[r²SCAN] Pt2Pd7 (space group P-62m, No. 189): density of states within about 0.2 eV of the Fermi energy = 1.944 states/eV per atom
[HSE06] Fe3As (space group P63/mmc), (10-10) surface, 8.7 Å film: density of states within about 0.2 eV of the Fermi energy = 0.259 states/eV per atom, spin polarization P close to the Fermi level = -21.36 %, largest local magnetic moment (spin contribution) = 3.075 Bohr magnetons
[HSE06] V3Cu (space group Cmmm, No. 65): density of states within about 0.2 eV of the Fermi energy = 0.654 states/eV per atom, average Fermi velocity = 4.533 10⁵ m/s
[r²SCAN] MoReS3Se (space group P2/m, No. 10), two-dimensional (2D) nanosheet, 1 layer: density of states within about 0.2 eV of the Fermi energy = 0.501 states/eV per atom
[r²SCAN] La3Co2Ge4(0 1 0) surface (space group C2/m, No. 12), 4.2 Å film: density of states within about 0.2 eV of the Fermi energy = 0.671 states/eV per atom
[PBEsol] Ni3Fe (space group P63/mmc), (0001) surface, 4.0 Å film: density of states within about 0.2 eV of the Fermi energy = 1.160 states/eV per atom, spin polarization P close to the Fermi level = -74.23 %, largest local magnetic moment (spin contribution) = 2.878 Bohr magnetons
[PBEsol+SOC] rhombohedral polonium(10-10) surface, 12.4 Å film: density of states within about 0.2 eV of the Fermi energy = 0.495 states/eV per atom
[r²SCAN] Ta2W3Mo2, slab model of the (10-11) surface, about 11 Å thick (on the ordered crystal's own axes), with Ti for the outermost Ta: density of states within about 0.2 eV of the Fermi energy = 0.719 states/eV per atom
[LDA] La2Pd6Al(10-11) surface (space group R-3m, No. 166), 9.6 Å film: density of states within about 0.2 eV of the Fermi energy = 0.373 states/eV per atom
[HSE06] TiTaAlN(11-20) surface (space group P-6m2, No. 187), 4.5 Å film: density of states within about 0.2 eV of the Fermi energy = 0.395 states/eV per atom
[r²SCAN] TiAu9 (space group C2/m, No. 12): density of states within about 0.2 eV of the Fermi energy = 0.417 states/eV per atom
[r²SCAN] LaCo4B4 (space group P42/n), (001) surface, 5.6 Å film: density of states within about 0.2 eV of the Fermi energy = 0.721 states/eV per atom
[r²SCAN] Ta2WGe3Si3(0 0 1) surface (space group C2, No. 5), 19.8 Å film: density of states within about 0.2 eV of the Fermi energy = 0.435 states/eV per atom
[HISS+SOC] MgRhPdZn (space group F-43m, No. 216): density of states within about 0.2 eV of the Fermi energy = 0.183 states/eV per atom, average Fermi velocity = 9.804 10⁵ m/s
[PBEsol] Sr2BiF2, (101) film, about 8 Å thick (on the ordered crystal's own axes), with Cl for the outermost F: density of states within about 0.2 eV of the Fermi energy = 0.310 states/eV per atom
[HSE06] disilicon carbide(1 1 0) surface (space group I41/amd, No. 141), 6.9 Å film: density of states within about 0.2 eV of the Fermi energy = 0.119 states/eV per atom